Computed values

Crystal	Case	Method	Shortest adsorbate-to-substrate C–Rh bond distance [Å]	Shortest adsorbate-to-substrate O–Rh bond distance [Å]	Internal C-H bond length of the adsorbate [Å]	Internal C-O bond length of the adsorbate [Å]	Internal O-H bond length of the adsorbate [Å]
CHOH(ads) on Rh(111) at a preadsorbed hfac coverage of 1.3 nm⁻²	1.57 nm² cell, hfac: hexafluoroacetylacetonate	rev-vdW-DF2	2.02	2.19	1.10	1.43	1.00